clean Si(100)-p(2×2) asymmetric-dimer surface after addition of 13.5 F/nm², one impact of a neutral 25 eV H atom, θ = 0°, aim point 0.1 Å from the topmost Si atom, impact parameters 1.30 Å to F at 0.8 Å above the top and 1.50 Å to F at 0.6 Å above the top, T = 0 K, depth positive below the host's topmost atom and negative above by r2SCAN molecular dynamics (remark: the pseudopotentials make the closest collision's repulsion too low; one trajectory, not a mean) → nearest-neighbor distance d_NN of the projectile at 0.1 fs 2.86 Å, nearest-neighbor distance d_NN of the projectile at 1 fs 2.32 Å, nearest-neighbor distance d_NN of the projectile at 2 fs 1.83 Å, nearest-neighbor distance d_NN of the projectile at 2.9 fs 1.45 Å, nearest-neighbor distance d_NN of the projectile at 4 fs 0.81 Å, nearest-neighbor distance d_NN of the projectile at 4.5 fs 0.70 Å